DFT results

Q: What does r2SCAN give for the (100) surface of alpha-P3N5 (C2/c) (ending in PN2 over PN, PN2 and N, from the bulk band edges)?
A: The electron affinity (EA) is 2.6 eV.

Task: estimate the DD-RSH-CAM result for Mo on Ba's site in tetragonal BaTiO3 (P4mm) (remark: By its imaginary polar vibration the perfect crystal would distort at 0 K, and these numbers are for the undistorted form).
Answer: full width at half maximum of the emission band at 300 K for electron capture at charge +4 0.78 eV

Q: What does HSE06 give for the (110) face of tetragonal Sr₄CaO₅ (strontium calcium oxide) (I4/m, #87) (terminated by SrO over CaO, from the bulk band edges)?
A: The E_vac − E_VBM is 4.5 eV.

Q: What does r2SCAN with HSE06 band edges give for the V_O defect in monoclinic Ca₄Al₂Si₂O₁₁ (C2, #5) (Wyckoff position 4c at (0.22, 0.23, 0.99)) (remark: further charges may be stable)?
A: The no. of unpaired electrons for defect charge +2 is 0.00, the no. of unpaired electrons for defect charge +1 is 1 and the no. of unpaired electrons for defect charge 0 is 0.00.

Task: estimate the r2SCAN result for a random alloy of CuSc₀.₃₆₇In₀.₆₃₃O₂ (R3̄m, #166).
Answer: mean atomic volume 13 Å^3/atom

Q: What does r2SCAN+rVV10 give for the (210) surface of Cs3SbS3 (P213) (ending in Cs over 2 S, from the bulk band edges)?
A: The electron affinity (EA) is 1.1 eV.

Q: What does DD-RSH-CAM give for the Li_Zn defect in tetragonal MgCd₂ZnSe₄ (magnesium cadmium zinc selenide) (I4̄, #82)?
A: The ε(+1/-1) − Ev is 0.65 eV and the Ec − ε(+1/-1) is 2.20 eV.

Q: What does PBE0 give for a vacancy of La next to a vacancy of O in hexagonal La2O3 (P-3m1) (remark: v_La–v_O(-5) may not be converged)?
A: The metastable ε(-4/-5) − Ev is 5.69 eV.

Q: What does r2SCAN+rVV10 with HSE06 band edges give for the Geᵢ defect in orthorhombic GeO (Pca2₁, #29)?
A: The no. of unpaired electrons for defect charge +2 is 0.00, the no. of unpaired electrons for defect charge 0 is 0.00, the no. of unpaired electrons for defect charge -1 is 1 and the no. of unpaired electrons for defect charge -2 is 0.00.

Task: estimate the r2SCAN result for the neutral V_Ge defect in rhombohedral YNiAl₄Ge₂ (yttrium nickel aluminum germanide) (R3̄m, #166) (germanium chemical potential at its upper limit).
Answer: E_f 2.3 eV

Task: estimate the r2SCAN with HSE06 band edges result for the V_Ru defect in monoclinic RuAsTe (P2₁/c, #14) (remark: further charges may be stable).
Answer: no. of unpaired electrons for defect charge +1 1, no. of unpaired electrons for defect charge -1 1 and no. of unpaired electrons for defect charge -2 0.00

Task: estimate the r2SCAN result for a random alloy of ScP₀.₂₅V₀.₇₅O₄ (I4₁/amd, #141).
Answer: mean atomic volume 11 Å^3/atom